First-principles data

ScCo2Si2 (001) (space group I4/mmm, no. 139), another termination, nonmagnetic calculation by r2SCAN -> E_surf 1.95 J m⁻²
Sc2Zr5O13 (space group R3, no. 146) by HSE06 -> formation energy per atom -3.59 eV atom⁻¹
Hf12ZrN7 (space group R-3), interstitial Mg by r2SCAN -> interstitial magnesium binding energy -5.24 eV, intercalation voltage for one added Mg atom -2.62 V, relaxation volume of one Mg interstitial 19.6 Å³, Δμ_tot of the cell upon incorporation of a single Mg atom 0.00 μ_B
YIn7Al24P32 (space group P-43m, no. 215) by r2SCANh -> calculated Eg 2.48 eV
InWO4 (space group P-3m1) by r2SCAN -> mass density 5.48 g/cm3, formation energy ΔEcp relative to the most competing phases 72 meV/atom, energy of cohesion 5.63 eV atom⁻¹
monoclinic GeP, Ge interstitial by the study of a defect (r2SCAN+rVV10, against HSE06's band edges) -> E_f(defect) at EF = (EV + EC)/2 for the most favorable chemical potentials 1.84 eV, formation energy of the interstitial with the Fermi level at midgap, referenced to the pure element 1.84 eV
BiCrSb14Te24 (space group Cm) by r2SCAN+rVV10 -> formation energy per atom -0.16 eV atom⁻¹
KAgZrS3 (space group P21/m, no. 11) by DD-r2SCANH with spin-orbit coupling -> energy by which the lowest direct gap exceeds the band gap with the DD-r2SCANH functional 0.11 eV
K3V5O14 (0001) (space group P31m, no. 157) by r2SCAN (remark: may be polar) -> E_surf 0.62 J m⁻²
Sc2CuSi3 (110) (space group Fmmm, no. 69) by r2SCAN -> E_surf 1.27 J m⁻²
K2MgZnF6 (space group Fm-3m, no. 225) by HSE06 -> calculated Eg 8.27 eV
corundum-type In2O3 by r2SCAN -> mass density 7.23 g/cm3, formation energy ΔEcp relative to the most competing phases 21 meV/atom, energy of cohesion 4.49 eV atom⁻¹; vs expt.: density = 7.3115 g/cm³ (α, corundum); In2O3 (cubic, Ia-3): cohesive energy = 4.461 eV per atom (atomization energy at 0 K)
TiPd2 (space group I4/mmm, no. 139) by PBEsol -> total magnetic moment per atom 0.00 μB per atom
Cu2SiTe3 (space group Cc, no. 9) by HSEsol -> calculated minimum direct energy gap 1.10 eV, mass density 5.87 g/cm3, formation energy ΔEcp relative to the most competing phases -5 meV/atom; vs expt.: Cu2SiTe3 (phase not stated): density = 5.47 g/cm³
PdAg2Se (space group Cmcm, no. 63) by r2SCAN -> volume 18.5 Å³ per atom
C15b Laves phase MgCu4Sn (331) by r2SCAN -> E_surf 1.46 J m⁻²
ZnMoN2 (space group P63mc, no. 186), neutral vacancy on the N sublattice, N-rich regime by r2SCAN -> E_form 2.71 eV
Zr2N (space group P-3m1, no. 164) by r2SCAN -> bulk modulus B 160 GPa
LaSnSbO6 (space group P312, no. 149) by HSE06 -> formation energy per atom -2.20 eV atom⁻¹
YMg7Ni16O32 (space group I-42m) by r2SCAN+U -> mass density 4.98 g/cm3, formation energy ΔEcp relative to the most competing phases 65 meV/atom, Fermi-level density of states 0.17 per eV per atom
La2SnTe (100) (space group I41/amd, no. 141) by r2SCAN -> r2SCAN energy change on adsorption of H2 without dissociation -0.15 eV
Zr35Ti36FeAl36 (space group R-3m, no. 166), without spin polarization by r2SCAN -> calculated Eg 0.00 eV
Mg5CdO6 (space group C2/m, no. 12) by r2SCAN+rVV10 -> G-modulus 111 GPa, Young's modulus E 272 GPa
Ba2Ga6O11 (space group Pnnm, no. 58) by HSE06 -> total magnetic moment per atom 0.00 μB per atom